Calculated properties

formula & space group & system & theory & remark & result & experimental value \\
\hline
rhombohedral KHoO2 & R-3m & (10-14) face & DFT (r2SCAN) & - & surface formation energy 0.70 J m-2 & - \\
cubic Sc3CdO & Pm-3m & - & r2SCAN+rVV10 & - & elongation ratio of the Wulff shape 1; equilibrium morphology flatness 1; dominant facet family's share of the equilibrium crystal shape (ECS) area 42 %; mean specific surface energy of the Wulff polyhedron 1.656 J m-2; energy of formation of a 5 nm nanocrystal -1.327 eV/atom; particle sphericity from the Wulff construction 0.95 & - \\
cubic HfZr3BN3 & Pm-3m & (100) face & PET-MAD, on structures that it relaxed and DFT didn't & on the HfZrN2 side of (100), O next to Hf, H to N & co-adsorption energy of neighbouring H2O fragments from a machine-learning interatomic potential at its own optimised geometries -1.05 eV & - \\
Li2WO4-IV & C2/c & - & DFT (r2SCAN) & - & enthalpy of formation -2.42 eV/atom & Li2WO4 (trigonal, R-3): formation enthalpy -1604 kJ/mol \\